DFT results

According to scalar-relativistic r2SCAN, an isolated pair of neutral Mg and Au atoms (lowest electronic state found) has a highest occupied orbital energy (0.25 Å apart) of -2.83 eV, a highest occupied orbital energy (0.3 Å apart) of -3.18 eV, a highest occupied orbital energy (0.35 Å apart) of -3.89 eV, a highest occupied orbital energy (0.4 Å apart) of -4.81 eV, a highest occupied orbital energy (0.45 Å apart) of -5.34 eV and a highest occupied orbital energy (0.5 Å apart) of -5.96 eV.
At the ωB97X-D3(BJ) level, gaseous W(PF3) (name: (trifluorophosphine)tungsten) (remark: a ground state's spin is unsure) shows a Hirshfeld charge on the W atom of 0.12 e, a Hirshfeld charge on the trifluorophosphine ligand of -0.12 e, a Hirshfeld spin population on the W atom of 3.85 and a Hirshfeld spin population on the trifluorophosphine ligand of 0.15.
At the B3LYP-D4/C-PCM level, the third transition state in the aqueous cleavage of the Si-O bond of SiF3-OB(OH)2 (a cluster model of borosilicate glass) by HF with H3O⁺ (3 further explicit waters, etchant at 1 mol/L, its parts already together, associative path; at this point: Si-O breaks) shows a Si-O distance (bond to the leaving group) of 2.994 Å and a magnitude of the imaginary frequency of 61 cm-1.
At the r2SCAN+rVV10 level, an N atom (bonded to 2 H and C, and to Hf of the surface; donating an H bond to O) of intact adsorbed aniline on hydroxyl-covered monoclinic HfO$_2$($\bar{1}$11) with OH densities of 2.3 nm⁻² (terminal) and 2.3 nm⁻² (bridging) (adsorbed at an areal density of 0.76/nm²) shows a shortest bond length N-H of 1.02 Å, a longest bond length N-H of 1.03 Å, a bond length N-C of 1.42 Å, a bond length N-Hf (to the surface) of 2.41 Å, a hydrogen-bond length from H to its acceptor (donated to O) of 1.93 Å and a height above the adsorbate-free surface's top heavy atom of 0.5 Å.
At the B2GP-PLYP-D3(BJ)//ωB97X-D3(BJ) level, the dissociative attachment of a free electron to WHF$_4$ (gas phase, products WHF$_3$⁻ and F) (remark: not checked against measurements; a ground state's spin is unsure) shows a thermochemical threshold energy at 0 K of 3.48 eV.
At the ωB97M-V//r2SCAN+rVV10 level, the reaction SiH2CH3* → SiH* + CH4(g) (elimination from an adsorbed fragment; the group's CH3 leaves with one of its own H atoms) at the two atoms of one dimer (Ge-SiH2CH3 and Ge-H) on otherwise H-terminated Ge(001)-(2×1) (surface supercell of 2.56 nm²) (remark: not checked against measurements) shows an activation barrier (from the start of the path) of 2.94 eV, a reverse barrier (from the adsorbed products) of 1.26 eV and an overall barrier (largest rise from any state to a later one, desorption included) of 2.94 eV.
At the r2SCAN-D4//ωB97X-D3(BJ) level, gaseous GeI2 (name: diiodogermylene) (remark: not checked against measurements) shows an adiabatic ionization energy of 8.81 eV and an adiabatic electron affinity of 1.94 eV.
According to CCSD(T)//ωB97X-D3(BJ), SnCl⁺ formation from gas-phase SnFCl (e⁻ + SnFCl → SnCl⁺ + F + 2e⁻) (remark: not checked against measurements) has a thermochemical threshold energy at 0 K of 12.27 eV.